* the reaction WOF4* + AlH3* → AlH3F* + WOF3* on W(110): rev-vdW-DF2 W-F distance in the transition state (breaking bond) 2.09 Å, F-Al distance in the transition state (forming bond) 2.39 Å, magnitude of the transition state's imaginary frequency (rigid slab) 155 cm-1, net Bader charge on the adsorbate in the transition state -1.85 e, zero-point correction to the forward barrier -0.02 eV